| crystal | symmetry | case | functional | remark | result | observed |
|---|---|---|---|---|---|---|
| GeSi4C5 | R3m | on the lattice of SnSi4C5 | PBE | - | hole mass (harmonic mean over directions) 0.555 m_e | - |
| carbon | Fd-3m | - | PET-OMat-S (machine-learned potential) | - | shear modulus (Hill average) 493.2 GPa; Young's modulus (Hill average) 1066 GPa; energy relative to the R-3 structure -820.7 meV/atom; Poisson's ratio (Hill average) 0.081; Vickers hardness (empirical estimate) 74.47 GPa; longitudinal speed of sound in a polycrystal 17.59 km/s | shear modulus 535 GPa (diamond, isotropic average), Young's modulus 1141 GPa (diamond, indenter tip), Poisson's ratio 0.07 (diamond, indenter), Vickers hardness 100 GPa (diamond, microhardness), longitudinal speed of sound 18000 m/s (diamond) |
| RbNiCl3 | P63/mmc | +2% uniaxial strain along [0001] | PBE+U | - | net moment 0.40 μB per atom | - |
| Fe2Pt | P-3m1 | - | r2SCAN | - | net moment 2.09 μB per atom | - |
| AlYIn2N4 | I-42m | - | PET-MAD-S 1.6 (machine-learned potential) | - | lowest optical phonon at the zone centre (negative if imaginary) 137.9 cm⁻¹ | - |
| In3GaN4 | Cm | - | GFN1-xTB (tight binding) | - | volume 16.1 Å³ per atom | - |
| Ga2AlAs3 | Cm | - | PBE | - | lattice constant a 21.14 Å; lattice constant b 4.076 Å; lattice constant c 7.046 Å; density 4.539 g/cm³; mean distance to the nearest neighbour 2.489 Å; β of the conventional cell 109.4 ° | - |
| InB7N8 | P-6m2 | - | vdW-DF2 | doubtful | density of states within about 0.4 eV of the Fermi level 0.055 states/eV per atom | - |
| GaIn2ScO6 | R3 | - | SevenNet-l3i5 (machine-learned potential) | without LO-TO splitting | top optical phonon 598 cm⁻¹ | - |
| Ta2ScLuO8 | C2 | (001) biaxial strain, ε_∥ = -3%, ε_⊥ = 0 | PBE | doubtful | energy relative to the unstrained cell 25.19 meV/atom | - |
| zinc orthosilicate phase II | - | +1.2% strain applied along the [001] axis | PBEsol | - | hole mass (harmonic mean over directions) 3.106 m_e; energy relative to the unstrained cell 0.383 meV/atom; uniaxial stress, positive in tension 0.958 GPa | - |
| rubidium hydride | Fm-3m | lattice fixed to that of KH | PBE | - | bulk modulus 22 GPa | unstrained RbH (6-coordinated): bulk modulus 10 GPa |
| Mg2AsBr | R-3m | biaxially strained by -0.5% in the (10-10) plane | LDA | doubtful: the cell isn't fully relaxed | energy relative to the unstrained cell 0.453 meV/atom; mean in-plane stress, positive in tension -0.540 GPa | - |
| Al2Ga3Sb5 | R3m | -1.5% strain applied along the [1-100] axis | PBEsol | doubtful: the gap is so narrow that the bands may be inverted | hole mass (harmonic mean over directions) 0.058 m_e | - |
| GeSb2S4 | R3m | -1% strain applied along the [0001] axis | LDA | doubtful: the gap is so narrow that the bands may be inverted | mean electron mass 0.14 electron masses | - |
| glaserite-type NaK3Se2O8 | - | +1.5% strain applied along the [1-100] axis | r2SCAN | - | lowest optical phonon at the zone centre (negative if imaginary) 35.06 cm⁻¹; mean electronic relative permittivity 2.420; long-wavelength refractive index (mean over directions) 1.556 | - |